Computed values

Formula & Space group & Theory & Mean atomic volume [Å3/atom] \\
\hline
GaAl2P2Sb & Imm2 & LAK & 23.8 \\